DFT results

DFT (PBEsol) gives CaSrNaKBr$_{6}$ [R3, rhombohedral] a bulk modulus of 21 GPa.